DFT results

## a-ZrO2 on a-Al2O3, O vacancy (charge +2; 4.2 Å into the amorphous Al2O3 from the interface; nearest its centre are Al at 1.6 Å, O at 1.8 Å and Al at 1.9 Å) in a stack
PBEsol on HSE06 geometries results
remark: atoms' shifts narrowly missed their lab check; one small model of the interface; includes a wider rearrangement of the stack
defect-induced initial-state Al 2p CLS of a single atom at 2.7 Å from the centre of the defect: 0.53 eV
defect-induced initial-state O 1s CLS of a single atom at 2.8 Å from the centre of the defect: 0.81 eV
initial-state O 1s BE shift due to the defect for the atom with the lower of 2 distinct values 2.9 Å from its center: -0.25 eV
defect-induced initial-state O 1s binding-energy shift for one atom 2.9 Å from the defect center (higher-valued of 2 site types at that distance): 0.11 eV
defect-induced initial-state Al 2p CLS of a single atom at 2.9 Å from the centre of the defect: 0.33 eV
defect-induced initial-state O 1s CLS of a single atom at 3.1 Å from the centre of the defect: 0.37 eV